First-principles data

(110) facet of RuAl, Al/Ru-terminated, with adsorbed NH2, 1.01 nm² cell
functional: RPBE//rev-vdW-DF2
remark: not checked against measurements; lies above a mixture of thinner and denser layers in rev-vdW-DF2
average formation energy per adsorbed species at 12.8 per square nanometre, relative to NH3 and H2 in the gas phase: 0.47 eV

amorphous In-Ga-Zn-O (In:Ga:Zn = 2:3:1), Ga atom (bonded to 4 O; 3.48 Å from the defect) at an O vacancy holding two H (charge 0; as two H on metals; the missing O was bonded to 2 In and 2 Ga; nearest metals Ga at 2.2 Å, In at 2.3 Å, In at 2.4 Å, Ga at 2.5 Å and In at 3.4 Å)
functional: HSE06 on r2SCAN geometries
remark: such values missed their lab check; a learned potential made the glass
C_Q (e²qQ/h) of ⁷¹Ga: -8.2 MHz

CaF2(111), ligand transfer F* + HBr → Br* + HF, which hands Br to a top Ca atom (originally bonded to 7 F), 1.52 nm² cell
functional: ωB97M-V//r2SCAN+rVV10
remark: r2SCAN+rVV10 missed its lab check on barriers; a barrierless path may exist; a higher saddle may lie on the way; a more strongly bound state lies off this path; the saddle covers only a later part of the step
overall activation barrier including product desorption (maximum energy increase from any state to a subsequent one): 0.33 eV

the reaction NH3* → NH2* + H* on Rh(211) precovered with 1.7 (EtCp) per nm², 1.78 nm² cell
functional: optB88-vdW//rev-vdW-DF2
remark: the same calculation in rev-vdW-DF2 missed its lab check on clean surfaces' barriers; the clean surface's cell may differ in width
change in apparent activation energy relative to the clean surface, both measured from the gas phase: 0.32 eV

Ti2CN in I41/amd, interstitial Cl, another low site, Cl takes a site of N and pushes that atom out, Cl next to 6 Ti and 7 C and 4 N, one N atom moved from its own site to a site of C, host C displaced off the lattice sites, 0.03 Å from the nearest ideal N site
functional: PBEsol on rescaled r2SCAN geometries
remark: not checked against measurements; the lowest interstitial has a host atom off its site, which may take a high barrier to reach; the small cell strains the interstitial, raising its energy
ΔE above the r2SCAN lowest-energy site, where Cl has 6 Ti, 8 N and 1 C neighbors and host C is displaced off its lattice sites, excluding ZPE: 0.57 eV

perovskite SrTiO3 with 1 Ca for Sr and 1 Zr for Ti in 8 formula units, one quasi-random cell, stress-free, space group P1
functional: r2SCAN+rVV10
remark: not checked against measurements
average bond length at the Sr sites: 2.711 Å
shortest Sr bond length: 2.510 Å
effective number of nearest neighbors around Sr: 10.5
largest strontium shift from the ideal position: 0.12 Å
average bond length at the Ca sites: 2.604 Å
shortest Ca bond length: 2.405 Å

clean AlAs(001) with the c(4×4)β reconstruction, reaction Ga(C2H5)3(g) → Ga(C2H5)2* + C2H5* (dissociative adsorption) at the two atoms of one dimer (bare As and bare As), the dimer is the middle one of its block, 1.28 nm² cell
functional: r2SCAN+rVV10
remark: this method missed its lab check on barriers; other bonds change too
backward reaction barrier: 0.61 eV

diamond (C), interstitial H complexed with a substitutional Al impurity (H(i)–Al(C)), net spin 1 μB at charge -1 and 0 μB at charge -2
functional: HSE06 hybrid DFT
remark: the pair isn't bound at some charges
(1−/2−) defect level above the top of the valence band: 4.89 eV
(1−/2−) defect level below the bottom of the conduction band: 0.40 eV